- K2BC3N3 (Fdd2, No. 43): HSE06 formation energy -0.22 eV/atom
- ZnGa2Se4 (Fd-3m, No. 227): GAM formation energy -0.33 eV/atom
- ScV2B6 (P6/mmm): HSE06 (remark: doubtful: it includes the strain energy of another functional's geometry) formation energy -0.84 eV/atom
- Ag4Al3 (Cm, No. 8): MACE-MPA-0 (machine-learned potential) formation energy -0.06 eV/atom
- Ba2AuCu (Amm2, No. 38): BLYP (remark: doubtful: it includes the strain energy of another functional's geometry) formation energy -0.54 eV/atom
- ordered Sr0.5Ca0.5Ga (Amm2, No. 38): PET-OMat-S (machine-learned potential) formation energy -0.42 eV/atom
- Mg4Rh2PtAu (R-3m, No. 166): r2SCAN formation energy -0.66 eV/atom
- CdHg2Zn2Te5 (C2, No. 5): PET-OMAD-S (machine-learned potential) formation energy -0.29 eV/atom
- La6PdPt3Ge4 (C2, No. 5): HSE06 formation energy -1.08 eV/atom
- Ba2HfZrF12 (C222): PET-MAD-S 1.6 (machine-learned potential) formation energy -4.20 eV/atom
- Au2InSn (Pmmn, No. 59): HSE06 (remark: doubtful: it includes the strain energy of another functional's geometry) formation energy -0.19 eV/atom
- CdGeTeO6 (P312, No. 149): r2SCAN formation energy -1.44 eV/atom
- ordered In0.8Ga0.2As (I4/m, No. 87): PET-MAD-S 1.6 (machine-learned potential) formation energy -0.11 eV/atom
- ZrTaPtGe2 (Cm, No. 8): LDA (remark: doubtful: it includes the strain energy of another functional's geometry) formation energy -0.61 eV/atom
- TiNb5Ge2 (Amm2, No. 38): BEEF-vdW (remark: doubtful: it includes the strain energy of another functional's geometry) formation energy -0.24 eV/atom
- Hg2ZnS3 (Cmc2_1, No. 36): r2SCAN+D3(BJ)+SOC (remark: doubtful: it includes the strain energy of another functional's geometry) formation energy -0.53 eV/atom
- Sr2Pt4Si3 (I-4m2): OFR2 (remark: doubtful: it includes the strain energy of another functional's geometry) formation energy -0.87 eV/atom
- CuAg3Ge2S6 (P1, No. 1): BEEF-vdW (remark: doubtful: it includes the strain energy of another functional's geometry) formation energy -0.26 eV/atom
- YSiGeTaO8 (I-4m2, No. 119): LDA (remark: doubtful: it includes the strain energy of another functional's geometry) formation energy -3.00 eV/atom
- Ta4Mo3Ir (Pmmm): TPSS (remark: doubtful: it includes the strain energy of another functional's geometry) formation energy -0.32 eV/atom
- CdAs4 (P21/c): HSE06 (remark: doubtful: it includes the strain energy of another functional's geometry) formation energy -0.09 eV/atom
- Y3NiAlS7 (P6_3, No. 173): PBEsol formation energy -1.62 eV/atom
- Co3NiPt4 (P1): SevenNet-l3i5 (machine-learned potential) formation energy -0.08 eV/atom
- RhPt (R-3m, No. 166): r2SCAN formation energy -0.01 eV/atom
- Ag2BiF8 (C2/m): optB88-vdW (remark: doubtful: it includes the strain energy of another functional's geometry) formation energy -1.65 eV/atom
- VIr8Ni2 (C2/m, No. 12): PBEsol formation energy -0.15 eV/atom
- Mg5In6Ga (Immm, No. 71): PBEsol formation energy -0.10 eV/atom
- ordered PbSe0.5Te0.5 (I4_1/amd, No. 141): HSE06 formation energy -0.52 eV/atom
- MgAu2Bi (P4/mmm): PBEsol formation energy -0.29 eV/atom
- GaS2 (P-1), sheet, 1 layer: vdW-DF-cx (remark: doubtful: it includes the strain energy of another functional's geometry) formation energy -0.48 eV/atom
- Cu2GaBSe3S (Pm, No. 6): r2SCAN formation energy -0.38 eV/atom
- LaY5Sb6 (C2/m, No. 12): r2SCAN+rVV10 (remark: doubtful: it includes the strain energy of another functional's geometry) formation energy -1.43 eV/atom